VSi2 [P6222], Ge on V's site by RPBE (remark: not checked against measurements) -> formation energy relative to that of Ge's most stable site (extreme V-rich limit, where a native defect costs no energy) 5.10 eV, formation energy relative to that of Ge's most stable site (extreme Si-rich limit, where a native defect costs no energy) 0.24 eV, formation energy relative to that of Ge's most stable site (chemical potentials midway between their two extremes) 2.67 eV
nickel monosilicide (NiSi) [Pnma, No. 62], germanium dopant on a silicon site by DFT-PBEsol (remark: not checked against measurements) -> formation energy relative to that of Ge's most stable site (extreme Ni-rich limit, where a native defect costs no energy) 0.00 eV, formation energy relative to that of Ge's most stable site (extreme Si-rich limit, where a native defect costs no energy) 0.00 eV, formation energy relative to that of Ge's most stable site (chemical potentials midway between their two extremes) 0.00 eV
Ni2Si [Pnma], Ge on Ni's site, the 4c Ni site whose nearest neighbor is Si at 2.32 Å by RPBE (remark: not checked against measurements) -> formation energy relative to that of Ge's most stable site (extreme Ni-rich limit, where a native defect costs no energy) 3.07 eV, formation energy relative to that of Ge's most stable site (extreme Si-rich limit, where a native defect costs no energy) 0.00 eV, formation energy relative to that of Ge's most stable site (chemical potentials midway between their two extremes) 1.53 eV
copper dialuminide (CuAl2) [I4/mcm, No. 140], germanium dopant on a copper site by DFT (r2SCAN) (remark: not checked against measurements) -> formation energy relative to that of Ge's most stable site (extreme Cu-rich limit, where a native defect costs no energy) 1.24 eV, formation energy relative to that of Ge's most stable site (extreme Al-rich limit, where a native defect costs no energy) 0.00 eV, formation energy relative to that of Ge's most stable site (chemical potentials midway between their two extremes) 0.58 eV
platinum monosilicide (PtSi) [Pnma, No. 62], germanium dopant on a silicon site by RPBE (remark: not checked against measurements; the crystal distorts easily, so it may depend on the cell) -> formation energy relative to that of Ge's most stable site (extreme Pt-rich limit, where a native defect costs no energy) 0.00 eV, formation energy relative to that of Ge's most stable site (extreme Si-rich limit, where a native defect costs no energy) 0.00 eV, formation energy relative to that of Ge's most stable site (chemical potentials midway between their two extremes) 0.00 eV
zirconium disilicide (ZrSi2) [Cmcm, No. 63], germanium dopant on a zirconium site by DFT-PBEsol (remark: not checked against measurements) -> formation energy relative to that of Ge's most stable site (extreme Zr-rich limit, where a native defect costs no energy) 5.41 eV, formation energy relative to that of Ge's most stable site (extreme Si-rich limit, where a native defect costs no energy) 0.00 eV, formation energy relative to that of Ge's most stable site (chemical potentials midway between their two extremes) 2.67 eV
nickel disilicide (NiSi2) [Fm-3m, No. 225], germanium interstitial by RPBE (remark: not checked against measurements; the real crystal may never be dilute in its defects) -> formation energy relative to that of Ge's most stable site (extreme Ni-rich limit, where a native defect costs no energy) 4.14 eV, formation energy relative to that of Ge's most stable site (extreme Si-rich limit, where a native defect costs no energy) 3.48 eV, formation energy relative to that of Ge's most stable site (chemical potentials midway between their two extremes) 3.81 eV
tungsten silicide (WSi2) [I4/mmm, No. 139], germanium dopant on a silicon site by DFT (r2SCAN) (remark: not checked against measurements) -> formation energy relative to that of Ge's most stable site (extreme W-rich limit, where a native defect costs no energy) 0.00 eV, formation energy relative to that of Ge's most stable site (extreme Si-rich limit, where a native defect costs no energy) 0.00 eV, formation energy relative to that of Ge's most stable site (chemical potentials midway between their two extremes) 0.00 eV
Al3Sc [Pm-3m], Ge on Sc's site by DFT (r2SCAN) (remark: not checked against measurements) -> formation energy relative to that of Ge's most stable site (extreme Al-rich limit, where a native defect costs no energy) 0.56 eV, formation energy relative to that of Ge's most stable site (extreme Sc-rich limit, where a native defect costs no energy) 4.02 eV, formation energy relative to that of Ge's most stable site (chemical potentials midway between their two extremes) 2.29 eV
TiSi [Pnma], Ge on Si's site by RPBE (remark: not checked against measurements) -> formation energy relative to that of Ge's most stable site (extreme Ti-rich limit, where a native defect costs no energy) 0.00 eV, formation energy relative to that of Ge's most stable site (extreme Si-rich limit, where a native defect costs no energy) 0.30 eV, formation energy relative to that of Ge's most stable site (chemical potentials midway between their two extremes) 0.00 eV
rhodium monosilicide (RhSi) [Pnma, No. 62], germanium dopant on a silicon site by RPBE (remark: not checked against measurements) -> formation energy relative to that of Ge's most stable site (extreme Rh-rich limit, where a native defect costs no energy) 0.00 eV, formation energy relative to that of Ge's most stable site (extreme Si-rich limit, where a native defect costs no energy) 0.25 eV, formation energy relative to that of Ge's most stable site (chemical potentials midway between their two extremes) 0.00 eV
titanium disilicide (TiSi2) [Cmcm, No. 63], germanium dopant on a silicon site, 4c Si position, closest atom Si at 2.38 Å by DFT (r2SCAN) (remark: not checked against measurements) -> formation energy relative to that of Ge's most stable site (extreme Ti-rich limit, where a native defect costs no energy) 0.00 eV, formation energy relative to that of Ge's most stable site (extreme Si-rich limit, where a native defect costs no energy) 0.00 eV, formation energy relative to that of Ge's most stable site (chemical potentials midway between their two extremes) 0.00 eV
CoSi2 [Fm-3m], Ge on Si's site by RPBE (remark: not checked against measurements) -> formation energy relative to that of Ge's most stable site (extreme Co-rich limit, where a native defect costs no energy) 0.00 eV, formation energy relative to that of Ge's most stable site (extreme Si-rich limit, where a native defect costs no energy) 0.14 eV, formation energy relative to that of Ge's most stable site (chemical potentials midway between their two extremes) 0.00 eV